* Ti4PbSb (P-6m2): r2SCAN meta-GGA E_f -0.26 eV/atom
* Hf3ZrIn2C2 (P-6m2): r2SCAN meta-GGA E_f -0.87 eV/atom
* NiAg5In4 (C2/m): DFT (PBEsol) bulk elastic modulus 83 GPa
* B4P3As (Amm2): r2SCAN meta-GGA bulk elastic modulus 163 GPa
* Sc2Mn2CSi2 (C2/m), ferromagnetically ordered: DFT (PBEsol) cell volume per atom 13.6 Å3/atom
* Ba3SrAu2O (P1): optB88-vdW (remark: doubtful: it includes the strain energy of another functional's geometry) E_f -1.31 eV/atom
* Nb2CoCu (I4/mmm): DFT (PBEsol) elastic constant C33 259.2 GPa, elastic constant C44 85.59 GPa, ν (Hill average) 0.388
* In3AsSb2 (P-3m1), P-3m1 configuration, 17% heteroatomic pairs: MACE-MPA-0 (machine-learned potential) energy measured from that of the P-3m1 ordering with an unlike-pair fraction of 33% 0.022 meV/atom
* NaLiSc2S4 (P3m1), 4 GPa: HSE06 hybrid DFT calculated min. direct gap 3.417 eV
* HfTaNb2O8 (C2/m): PET-OMat-S (machine-learned potential) cell volume per atom 12.4 Å3/atom
* VRuPd2 (P4/mmm): DFT (PBEsol) calculated band-gap energy 0.00 eV
* Mg2CdZnS4 (P3m1): MACE-MPA-0 (machine-learned potential) elastic constant C44 16.94 GPa, ν (Hill average) 0.342, aggregate compressional wave velocity V_P 5.101 km s⁻¹, transverse elastic wave velocity in the polycrystal 2.502 km s⁻¹, elastic Debye temperature θ_D 293.3 K
* Cd3PbSeTe3 (P3m1): HSE06 hybrid DFT E_f -0.52 eV/atom
* Ag2CuPbSe4 (I-4): SevenNet-l3i5 (machine-learned potential) G_H 8.82 GPa, VRH Young's modulus 24.83 GPa, elastic constant C11 52.14 GPa, elastic constant C12 42.64 GPa, elastic constant C13 40.93 GPa, elastic constant C33 51.58 GPa
* LuZn2SbO6 (R3): r2SCAN meta-GGA cell volume per atom 11.7 Å3/atom
* Ba2PdNiSb2 (P-6m2): DFT (PBEsol) magnetic moment per atom 0.04 μB per atom
* C12H36Cl12O6S6Tc3 (P-1), 3 GPa: rVV10 largest on-site spin moment 2.108 μB
* Y2Pd3ZnSi4 (P-4m2), under biaxial strain of -1% in the (001) plane: PET-OMAD-S (machine-learned potential) total energy per atom referenced to zero strain 0.993 meV/atom, direction-averaged in-plane stress σ_ip (positive for tension) -0.462 GPa
* La2BiSbO4Te2 (Amm2): DFT (PBEsol) E_f -2.00 eV/atom
* MnNi5Ga6 (Immm), under biaxial strain of -2% in the (001) plane: DFT (PBEsol) (remark: not the ground state) magnetic moment per atom 0.12 μB per atom
* TiZr3S4Se4 (P3m1), 1 GPa: HSE06+D3(BJ) calculated band-gap energy 0.48 eV
* YNiAlGa (Cmc21): HSE06 hybrid DFT calculated band-gap energy 0.00 eV
* W2CoNi4Cu (P4/mmm): r2SCAN meta-GGA cell volume per atom 11.8 Å3/atom
* Co7Ni2 (P-31m): v2-sregTM density of states N(E) averaged over approximately E_F ± 0.2 eV 0.986 states/eV per atom, spin polarization ratio near the Fermi energy -70.57 %, largest on-site spin moment 1.833 μB
* hexagonal Mn3Ge (P63/mmc): MS-PBEl calculated band-gap energy 0.00 eV [experiment: Mn3Ge (phase not stated): band gap 0 eV (a metal, no gap)]
* Hf3Au5 (P4/mmm): DFT (PBEsol) E_f -0.59 eV/atom
* Sr2AgO2Br (R-3m): SCAN cell volume per atom 23.1 Å3/atom
* Ca4SnGeSe6 (C2/m): DFT-LDA (remark: doubtful: it includes the strain energy of another functional's geometry) E_f -1.46 eV/atom
* C10H12Br2CuN4O2 (P-1), 1 GPa: r2SCAN+D3(BJ) largest on-site spin moment 0.557 μB
* tetradymite-type Bi2Se2Te, uniaxial strain ε = +3.6% along [0001]: rev-vdW-DF2 photon energy at which the absorption coefficient reaches 10 μm⁻¹ 1.201 eV, 589 nm reflectivity 64.71 %, optical constant n at 589 nm 5.502, Im(ñ) at 589 nm 4.481, optical constant n at 193 nm 1.097, Im(ñ) at 193 nm 1.122
* Lu4SbSe3 (I4/mmm): r2SCAN+SOC E_f -1.62 eV/atom
* LiSc2CSn (P4/mmm): PET-OMAD-S (machine-learned potential) G_H 57.35 GPa, VRH Young's modulus 139.7 GPa, elastic constant C11 212.1 GPa, elastic constant C12 39.12 GPa, elastic constant C13 39.21 GPa, elastic constant C33 114.2 GPa